{"compound": "Pb2HfTiO6", "space_group": "I4mm", "method": "r2SCAN", "volume [Å³/atom]": 13.3}